First-principles data

β-Si2Sr [I4_1/amd, no. 141], neutral Si-site vacancy, 30-atom cell, Sr-rich; SevenNet-0 (machine-learned potential); formation enthalpy -0.3 eV
W3MoTe8 [Pmm2], neutral W vacancy (site 2 of 3), 24-atom cell, from the pure elements; PET-MAD-S 1.6 (machine-learned potential) (remark: doubtful: it includes the strain energy of another functional's geometry); formation enthalpy 2.2 eV
In2N7Sc5 [C2/m, no. 12], neutral Sc-site vacancy (site 1 of 3), 28-atom cell, from the pure elements; DFT (PBEsol); formation enthalpy 9.4 eV
ordered Mg0.2Zn0.8O [R3m, no. 160], neutral O-site vacancy (site 2 of 5), 30-atom cell, from the pure elements; MACE-MPA-0+D3(BJ) (machine-learned potential); formation enthalpy 4.9 eV
ordered Si1.5Ge0.5C [Pmm2, no. 25], neutral C-site vacancy (site 1 of 3), 24-atom cell, from the pure elements; DFT (PBE) (remark: doubtful: it includes the strain energy of another functional's geometry); formation enthalpy 2.0 eV
TaMoSe4 [P-6m2], neutral H interstitial, 24-atom cell, from the pure elements; rev-vdW-DF2; formation enthalpy -0.7 eV
Ba2SnTiO6 [Amm2], neutral Ba vacancy, 30-atom cell, from the pure elements; MACE-MPA-0+D3(BJ) (machine-learned potential); formation enthalpy 8.9 eV
SnSi7Ge8 [P1], neutral Si vacancy (site 1 of 7), 32-atom cell, from the pure elements; DFT (PBE) (remark: doubtful); formation enthalpy 2.2 eV
ordered In0.8Al0.2As0.2P0.8 [Cm, no. 8], neutral Al on the In site (site 3 of 4), 30-atom cell, from the pure elements; DFT-LDA (remark: doubtful: it includes the strain energy of another functional's geometry); formation enthalpy -0.5 eV
B4Mo [Immm, no. 71], neutral H interstitial, 40-atom cell, B-rich; DFT (PBE) (remark: doubtful: it includes the strain energy of another functional's geometry); formation enthalpy 1.4 eV
BiSbSeTe2 [P1, no. 1], neutral Sb on the Bi site (next to 4 Se and 2 Te), 30-atom cell, from the pure elements; DFT-LDA (remark: doubtful: it includes the strain energy of another functional's geometry); formation enthalpy 0.3 eV
Al2GaIn3N6 [P3m1, no. 156], neutral N-site vacancy (next to 1 Ga and 3 In), 36-atom cell, from the pure elements; PET-OMat-S (machine-learned potential); formation enthalpy 1.0 eV
Ir2O7Sr3 [Ccce, no. 68], neutral Ir-site vacancy, 48-atom cell, from the pure elements; r2SCAN+rVV10 (remark: doubtful: it includes the strain energy of another functional's geometry); formation enthalpy 2.0 eV
S3SeTe2Zn6 [Pmm2, no. 25], neutral S-site vacancy (site 1 of 3), 24-atom cell, from the pure elements; DFT (PBEsol); formation enthalpy 3.2 eV
hexagonal diamond Si [P6_3/mmc, no. 194], neutral H interstitial, 36-atom cell, from the pure elements; DFT-LDA (remark: doubtful: it includes the strain energy of another functional's geometry); formation enthalpy 1.2 eV
ordered Mg0.5Zn0.5Se [R-3m, no. 166], neutral interstitial Se, 28-atom cell, from the pure elements; DFT (PBE) (remark: doubtful: it includes the strain energy of another functional's geometry); formation enthalpy 1.9 eV
ordered Si0.5Ge2.5N4 [Pm, no. 6], neutral N-site vacancy (site 7 of 8), 28-atom cell, from the pure elements; DFT (PBEsol) (remark: doubtful); formation enthalpy 3.0 eV
ordered Sn0.25Si0.25Ge0.5 [P3m1, no. 156], neutral Sn-site vacancy, 36-atom cell, from the pure elements; DFT (PBEsol); formation enthalpy 2.5 eV
Al2C3Ti5 MAX phase, neutral Ti-site vacancy (site 1 of 3), 40-atom cell, from the pure elements; PET-OMat-S (machine-learned potential); formation enthalpy 7.1 eV
GeSi2 [P3m1, no. 156], neutral Si-site vacancy (next to 1 Ge and 3 Si), 24-atom cell, Ge-rich; DFT (PBEsol); formation enthalpy 3.0 eV
AsGa3Sb2 [P3m1, no. 156], neutral Ga-site vacancy (next to 4 Sb), 24-atom cell, from the pure elements; PET-MAD-S 1.6 (machine-learned potential); formation enthalpy 2.3 eV
Ga2Al3AsSb4 [Cm], neutral Ga vacancy (next to 4 Sb), 30-atom cell, from the pure elements; SevenNet-l3i5 (machine-learned potential); formation enthalpy 1.2 eV
ordered GaP0.25As0.75 [Pmm2, no. 25], neutral interstitial Ga, 32-atom cell, from the pure elements; DFT (PBEsol) (remark: doubtful); formation enthalpy 2.8 eV
zinc-blende GaP [F-43m, no. 216], neutral Ga-site vacancy, 32-atom cell, Ga-rich; r2SCAN+D3(BJ); formation enthalpy 4.9 eV
AlB2-type B2Ti [P6/mmm, no. 191], neutral B-site vacancy, 24-atom cell, B-rich; DFT (PBE) (remark: doubtful: it includes the strain energy of another functional's geometry); formation enthalpy 3.6 eV
L11 CuPt [R-3m, no. 166], neutral Pt-site vacancy, 32-atom cell, Cu-rich; SevenNet-0 (machine-learned potential); formation enthalpy 1.0 eV
HfN3Ti2 [P-3m1, no. 164], neutral Ti on the Hf site, 24-atom cell, from the pure elements; PET-OMAD-S (machine-learned potential); formation enthalpy -0.1 eV
ordered In0.8Ga0.2P0.6As0.4 [Cm, no. 8], neutral P on the In site (site 1 of 4), 30-atom cell, from the pure elements; r2SCAN meta-GGA (remark: doubtful: it includes the strain energy of another functional's geometry); formation enthalpy 2.3 eV
BaPbZr2O6 [Amm2], neutral Pb interstitial, 30-atom cell, from the pure elements; DFT (PBEsol); formation enthalpy 5.3 eV
AsLi6O8Sb [P2, no. 3], neutral O-site vacancy (next to 1 As), 32-atom cell, from the pure elements; PBEsol+D3(BJ) (remark: doubtful: it includes the strain energy of another functional's geometry); formation enthalpy 3.5 eV
Al2As5Ga4Sb [P3m1, no. 156], neutral interstitial As, 36-atom cell, from the pure elements; DFT-LDA (remark: doubtful: it includes the strain energy of another functional's geometry); formation enthalpy 1.7 eV
HgPbS2 [R3m, no. 160], neutral Hg-site vacancy, 28-atom cell, from the pure elements; DFT (PBEsol); formation enthalpy 2.0 eV